Computed values

Compound & Space group & Theory & Result \\
\hline
BaIr2Zn2 & I4/mmm & r2SCAN & Ir–Ir nearest-neighbor distance 2.43 Å; minimum iridium–zinc bond distance d_min 2.59 Å; minimum barium–iridium bond distance d_min 3.36 Å \\
Sn(OH)Cl & C2/m & r2SCAN+rVV10 & minimum oxygen–hydrogen bond distance d_min 0.97 Å; minimum tin–oxygen bond distance d_min 2.20 Å; minimum hydrogen–chlorine bond distance d_min 2.63 Å \\
LaNiCuGe2 & P4/nmm & r2SCAN & minimum nickel–germanium bond distance d_min 2.41 Å; minimum copper–germanium bond distance d_min 2.50 Å; minimum lanthanum–germanium bond distance d_min 3.19 Å \\
C10H18N8S2 & C2/c & r2SCAN+rVV10 & minimum carbon–hydrogen bond distance d_min 1.09 Å; N–N nearest-neighbor distance 1.29 Å; minimum carbon–nitrogen bond distance d_min 1.33 Å; minimum carbon–sulfur bond distance d_min 1.72 Å \\
C24H14F12N4O8Rh2 & P-1 & r2SCAN+rVV10 & minimum carbon–hydrogen bond distance d_min 1.08 Å; minimum carbon–nitrogen bond distance d_min 1.17 Å; minimum carbon–oxygen bond distance d_min 1.25 Å; minimum carbon–fluorine bond distance d_min 1.32 Å; C–C nearest-neighbor distance 1.36 Å; minimum rhodium–oxygen bond distance d_min 2.03 Å \\
Gd2CuPo2O6(SO4)2 & P-1 & r2SCAN+U & minimum sulfur–oxygen bond distance d_min 1.47 Å; minimum copper–oxygen bond distance d_min 1.95 Å; minimum polonium–oxygen bond distance d_min 2.01 Å; minimum gadolinium–oxygen bond distance d_min 2.26 Å \\
FePd6Zn5 & C2/m & r2SCAN & minimum palladium–zinc bond distance d_min 2.62 Å; minimum iron–palladium bond distance d_min 2.64 Å \\
BaCdO2 & Pnma & r2SCAN & minimum cadmium–oxygen bond distance d_min 2.25 Å; minimum barium–oxygen bond distance d_min 2.72 Å \\
C22H28Cd3N2O14P2 & P-1 & r2SCAN+rVV10 & minimum nitrogen–hydrogen bond distance d_min 1.06 Å; minimum hydrogen–carbon bond distance d_min 1.08 Å; minimum carbon–oxygen bond distance d_min 1.26 Å; C–C nearest-neighbor distance 1.39 Å; minimum phosphorus–oxygen bond distance d_min 1.52 Å; minimum cadmium–oxygen bond distance d_min 2.17 Å \\
C8H20O4P2Se5 & P-1 & r2SCAN+rVV10 & minimum carbon–hydrogen bond distance d_min 1.09 Å; minimum carbon–oxygen bond distance d_min 1.46 Å; minimum phosphorus–oxygen bond distance d_min 1.58 Å; minimum phosphorus–selenium bond distance d_min 2.08 Å; Se–Se nearest-neighbor distance 2.36 Å \\
HfCr2Pt9 & P4/mmm & r2SCAN & minimum chromium–platinum bond distance d_min 2.72 Å; Pt–Pt nearest-neighbor distance 2.77 Å; minimum hafnium–platinum bond distance d_min 2.79 Å \\
K2LiNpSe4 & P2/m & r2SCAN+rVV10 & minimum neptunium–selenium bond distance d_min 2.65 Å; minimum lithium–selenium bond distance d_min 2.79 Å; minimum potassium–selenium bond distance d_min 3.20 Å \\